Computed values

low-density amorphous structure of InGaZnO4 at 4.75 grams per cubic centimetre, Ga atom (with a share of the trapped electrons; neighbours O at 1.87, 1.88 and 1.89 Å; nearest metal In at 2.70 Å; 1.62 Å from the defect) at an O vacancy (charge 0; the missing O was bonded to 2 In and 1 Ga; nearest metals Ga at 1.6 Å, In at 1.8 Å, In at 2.4 Å, Ga at 3.4 Å and In at 3.6 Å); r2SCAN (remark: a learned potential made the glass); excess s-electron population in the atomic sphere over that of the same atom in the absence of the defect 0.07
amorphous Ga-Zn oxide (Ga:Zn = 1:1), Zn atom (with a share of the trapped electrons; neighbours O at 1.93, 1.97 and 2.10 Å; nearest metal Zn at 2.44 Å; 2.42 Å from the defect) at interstitial H (charge -1; as a hydroxyl; nearest metals Ga at 2.4 Å, Zn at 2.4 Å, Zn at 2.7 Å, Zn at 3.1 Å and Zn at 3.2 Å); r2SCAN (remark: a learned potential made the glass; metals trap two of the electrons, and in HSE06 such forms are almost never as stable as charge +1; includes a lasting rearrangement of the glass); excess s-electron population in the atomic sphere over that of the same atom in the absence of the defect 0.06
amorphous 1:3:2 indium-gallium-zinc oxide, In atom (with a share of the trapped electrons; neighbours O at 2.14, 2.20 and 2.23 Å; nearest metal Ga at 2.60 Å; 2.33 Å from the defect) at an O vacancy holding one H (charge -1; as H on metal; the missing O was bonded to 1 In, 1 Ga and 1 Zn; nearest metals Zn at 1.8 Å, In at 2.3 Å, Ga at 2.8 Å, Zn at 3.2 Å and Ga at 3.5 Å); r2SCAN (remark: a learned potential made the glass; metals trap two of the electrons, and in HSE06 such forms are almost never as stable as charge +1; includes a lasting rearrangement of the glass); excess s-electron population in the atomic sphere over that of the same atom in the absence of the defect 0.18
amorphous 3:1:1 indium-gallium-zinc oxide, In atom (with a share of the trapped electrons; neighbours O at 2.16, 2.18, 2.18 and 2.59 Å; nearest metal Zn at 3.03 Å; 2.01 Å from the defect) at an O vacancy (charge 0; the missing O was bonded to 2 In and 1 Zn; nearest metals In at 2.0 Å, Zn at 2.1 Å, In at 2.6 Å, In at 2.7 Å and Ga at 3.4 Å); r2SCAN (remark: a learned potential made the glass; it may ionize in a larger cell); excess s-electron population in the atomic sphere over that of the same atom in the absence of the defect 0.17
amorphous In-Ga-Zn oxide (In:Ga:Zn = 1:2:1), Ga atom (with a share of the trapped electrons; neighbours O at 1.84, 1.86 and 1.91 Å; nearest metal Zn at 2.57 Å; 1.65 Å from the defect) at an O vacancy (charge 0; the missing O was bonded to 2 Ga and 1 Zn; nearest metals Zn at 1.6 Å, Ga at 1.6 Å, Ga at 1.6 Å, Ga at 3.1 Å and Ga at 3.3 Å); r2SCAN (remark: a learned potential made the glass); excess s-electron population in the atomic sphere over that of the same atom in the absence of the defect 0.05
amorphous ternary oxide containing indium and zinc in a mole ratio of 2 to 1, In atom (with a share of the trapped electrons; neighbours O at 2.16, 2.17 and 2.20 Å; nearest metal In at 3.33 Å; 1.71 Å from the defect) at an O vacancy (charge 0; the missing O was bonded to 3 In; nearest metals In at 1.7 Å, In at 1.8 Å, In at 2.8 Å, In at 3.3 Å and In at 3.7 Å); r2SCAN (remark: a learned potential made the glass); excess s-electron population in the atomic sphere over that of the same atom in the absence of the defect 0.10
amorphous In-Ga oxide (In:Ga = 1:1), Ga atom (with a share of the trapped electrons; neighbours O at 1.86, 1.91 and 1.93 Å; nearest metal Ga at 2.43 Å; 2.97 Å from the defect) at interstitial H (charge -1; as a hydroxyl; nearest metals Ga at 2.4 Å, In at 2.6 Å, Ga at 2.9 Å, Ga at 3.0 Å and Ga at 3.1 Å); r2SCAN (remark: a learned potential made the glass; metals trap two of the electrons, and in HSE06 such forms are almost never as stable as charge +1; includes a lasting rearrangement of the glass); excess s-electron population in the atomic sphere over that of the same atom in the absence of the defect 0.06
am-Ga2O3, Ga atom (with a share of the trapped electrons; neighbours O at 1.88, 1.91 and 1.95 Å; nearest metal Ga at 2.44 Å; 3.81 Å from the defect) at interstitial H (charge -1; as a hydroxyl; nearest metals Ga at 2.4 Å, Ga at 2.5 Å, Ga at 2.5 Å, Ga at 2.6 Å and Ga at 2.7 Å); r2SCAN (remark: a learned potential made the glass; metals trap two of the electrons, and in HSE06 such forms are almost never as stable as charge +1; includes a lasting rearrangement of the glass); excess s-electron population in the atomic sphere over that of the same atom in the absence of the defect 0.09
amorphous 1:4:1 indium-gallium-zinc oxide, Ga atom (with a share of the trapped electrons; neighbours O at 1.86 and 1.94 Å; H at 2.15 Å; nearest metal Zn at 2.40 Å; 2.15 Å from the defect) at an O vacancy holding one H (charge -1; as H on metal; the missing O was bonded to 3 Ga; nearest metals Ga at 1.8 Å, Ga at 2.2 Å, Ga at 2.4 Å, Ga at 2.8 Å and Zn at 3.2 Å); r2SCAN (remark: a learned potential made the glass; it may ionize in a larger cell; metals trap two of the electrons, and in HSE06 such forms are almost never as stable as charge +1); excess s-electron population in the atomic sphere over that of the same atom in the absence of the defect 0.27
amorphous 5:1:3 indium-gallium-zinc oxide, In atom (with a share of the trapped electrons; neighbours O at 2.11, 2.16, 2.20 and 2.42 Å; nearest metal In at 2.92 Å; 1.77 Å from the defect) at an O vacancy (charge 0; the missing O was bonded to 3 In and 1 Zn; nearest metals In at 1.7 Å, In at 1.8 Å, In at 2.7 Å, Zn at 2.7 Å and In at 3.6 Å); r2SCAN (remark: a learned potential made the glass); excess s-electron population in the atomic sphere over that of the same atom in the absence of the defect 0.10
amorphous ternary oxide containing gallium and zinc in a mole ratio of 1 to 5, Zn atom (with a share of the trapped electrons; neighbours O at 1.95 and 1.99 Å; nearest metal Zn at 2.39 Å; 1.36 Å from the defect) at an O vacancy (charge 0; the missing O was bonded to 4 Zn; nearest metals Zn at 1.4 Å, Zn at 1.9 Å, Zn at 1.9 Å, Ga at 3.3 Å and Zn at 3.5 Å); r2SCAN (remark: a learned potential made the glass); excess s-electron population in the atomic sphere over that of the same atom in the absence of the defect 0.18
amorphous In-Ga-Zn oxide (In:Ga:Zn = 2:1:2), Zn atom (with a share of the trapped electrons; neighbours O at 1.88, 2.03 and 2.26 Å; nearest metal Zn at 2.45 Å; 1.56 Å from the defect) at an O vacancy (charge 0; the missing O was bonded to 1 In and 3 Zn; nearest metals Zn at 1.5 Å, Zn at 1.6 Å, In at 2.0 Å, Zn at 3.1 Å and Ga at 3.6 Å); r2SCAN (remark: a learned potential made the glass); excess s-electron population in the atomic sphere over that of the same atom in the absence of the defect 0.05